First-principles data

[r2SCAN on HSE06 geometries] monoclinic zirconia, substitutional scandium on the zirconium site adjacent to a vacant oxygen site, charge state 0, total spin 1/2, O site with CN = 3 (avg. O–Zr 2.09 Å), point group ≈ C1: integrated spin density summed over all O sites = 0.30 electrons, integrated spin density summed over all Sc sites = 0.12 electrons, integrated spin density summed over all Zr sites = 0.57 electrons
[r2SCAN on HSE06 geometries] zinc oxide, substitutional osmium on the zinc site, charge state +1, total spin 3/2, point group approx. Cs (remark: the ground state is unsure): integrated spin density summed over all O sites = 0.75 electrons, integrated spin density summed over all Os sites = 2.10 electrons, integrated spin density summed over all Zn sites = 0.14 electrons
[r2SCAN on HSE06 geometries] zircon-type ZrSiO4, vacant oxygen site, charge state +1, total spin 1/2, point group approx. Cs (remark: this charge is never the stable one): integrated spin density summed over all O sites = 0.34 electrons, integrated spin density summed over all Si sites = 0.52 electrons, integrated spin density summed over all Zr sites = 0.14 electrons
[PBEsol on HSE06 geometries] rutile (titanium dioxide), substitutional technetium on the titanium site, charge 0, spin 3/2, about D2h symmetry: integrated spin density summed over all O sites = 0.63 electrons, integrated spin density summed over all Tc sites = 2.04 electrons, integrated spin density summed over all Ti sites = 0.34 electrons